Simulation summary

Pb2ZrTiO6 (PZT 50/50) (#99), [100] axis strained uniaxially by +2% / MACE-MPA-0 (machine-learned potential) / mean atomic volume: 14.3 Å³ per atom
Ca3Mn2O7 (#63), [001] axis strained uniaxially by -3.6% / DFT (PBE) / harmonic average of the effective mass of holes over crystal directions: 2.220 m0 / largest single-site spin moment (m_max): 2.381 μB / energy difference ΔE with respect to the unstrained lattice: 10.58 meV/atom / uniaxial stress (tension positive): -8.376 GPa
wurtzite-derived zinc silicon nitride, [001] axis strained uniaxially by -3% / PET-MAD-S 1.6 (machine-learned potential) / energy difference ΔE with respect to the unstrained lattice: 11.35 meV/atom / uniaxial stress (tension positive): -11.63 GPa
Sr3ZrHfTiO9 (Amm2) / DFT-LDA / harmonic average of the effective mass of holes over crystal directions: 1.339 m0
MoSi2-type Au2Al, under 16 GPa pressure / DFT (r2SCAN) / near-Fermi-level density of states (DOS, window half-width ≈ 0.2 eV): 0.211 states/eV per atom / ⟨v_F⟩: 12.37 10⁵ m/s
SrNi5 (#191) / DFT (PBE) / net magnetic moment μ: 0.35 μB per atom
Nd2PdO4 (#139) / DFT (PBE) (remark: doubtful) / nearest-neighbor distance averaged over all atoms: 2.078 Å / unit cell dimension a: 3.976 Å / unit-cell edge length c: 12.74 Å / average distance from the Pd site to its 4 nearest neighbors: 1.988 Å [experimental value: a = 4.002, c = 12.44 Å (X-ray powder diffraction)]
ReMoO6 (#99) / DFT (PBEsol) / lowest optical phonon frequency at Γ (imaginary shown as negative): 53.49 1/cm
Na2HCl (#166) / PET-MAD-S 1.6 (machine-learned potential) (remark: without LO-TO splitting) / maximum zone-center phonon frequency (no LO-TO splitting): 656 1/cm
MgCuO2 (#187), (0001) plane strained biaxially by +2%, remaining dimensions unchanged / DFT-LDA / near-Fermi-level density of states (DOS, window half-width ≈ 0.2 eV): 0.454 states/eV per atom / ⟨v_F⟩: 2.883 10⁵ m/s / ⟨σ_∥⟩ (tension positive): 5.887 GPa
olivine lithium manganese phosphate / PBEsol+U (remark: not the ground state) / net magnetic moment μ: 0.71 μB per atom
BaSrHf2O6 (Cmmm), -0.75% uniaxial strain along [100] / HSE06@PBE / calculated E_g: 5.40 eV
BP (P63/mmc), +0.5% uniaxial strain along [1-100] / DFT-LDA / energy difference ΔE with respect to the unstrained lattice: 0.431 meV/atom / uniaxial stress (tension positive): 1.959 GPa
ZrCoP (#216) / DFT (r2SCAN) (remark: without LO-TO splitting) / maximum zone-center phonon frequency (no LO-TO splitting): 300 1/cm
FeCoB2 (I-4m2), -0.5% uniaxial strain along [100] / PET-OMat-S (machine-learned potential) / energy difference ΔE with respect to the unstrained lattice: 0.168 meV/atom / uniaxial stress (tension positive): -1.355 GPa
WMoSe3Te, ultrathin sheet, uniaxial strain ε_yy = +0.75%, y in-plane and ⊥ shortest lattice vector / HSE06@PBE (remark: doubtful) / electron affinity: 3.63 eV
CoAg2Cu (#25), +3% (001) biaxial strain / WC / net magnetic moment μ: 0.41 μB per atom
Sr2AlTaO6 (P4/mmm), -0.75% biaxial strain in the (110) plane / DFT (r2SCAN) (remark: doubtful) / electron effective mass m*: 0.43 m0
TiW4 (Fmmm), -1.6% biaxial strain in the (001) plane / DFT (PBE) / mean atomic volume: 16.0 Å³ per atom
SnGe2Si2 (#8) / GFN1-xTB (tight binding) (remark: without LO-TO splitting) / maximum zone-center phonon frequency (no LO-TO splitting): 433 1/cm
ZrSiGe2 (#115) / DFT (PBEsol) / mean atomic volume: 24.4 Å³ per atom
InGaO3 (#12), under 16 GPa pressure / DFT (PBEsol) / calculated direct gap E_g,dir: 1.823 eV [experimental value: InGaO3 (β-Ga2O3 type, C2/m) at ambient pressure: band gap 3.3 eV (approximate)]
In2GeSiO7 (#8), +1% (001) biaxial strain / HSE06@PBE / calculated E_g: 4.22 eV
TaAs2 (tantalum diarsenide) (#12), +1.6% (010) biaxial strain / DFT (PBEsol) / lowest optical phonon frequency at Γ (imaginary shown as negative): 122.2 1/cm